{"compound": "gaseous MoO2(NMe2)⁻", "system": "singlet, anion of: (dimethylamido)dioxomolybdenum", "method": "ωB97X-D3(BJ)", "E_ZPE [eV]": 2.380}
{"compound": "gaseous Nb(vinyl)Cl4⁻", "system": "doublet, anion of: tetrachloro(vinyl)niobium", "method": "ωB97X-D3(BJ)", "E_ZPE [eV]": 1.261}
{"compound": "gaseous MoO2H2⁺", "system": "doublet, rearranged, cation of: dihydridodioxomolybdenum", "method": "ωB97X-D3(BJ)", "E_ZPE [eV]": 0.634, "lowest harmonic wavenumber ν̃_min [1/cm]": 235, "maximum harmonic wavenumber ν̃_max [1/cm]": 3806}
{"compound": "gaseous CoHCl⁻", "system": "triplet, anion of: chlorohydridocobalt", "method": "ωB97X-D3(BJ)", "E_ZPE [eV]": 0.170}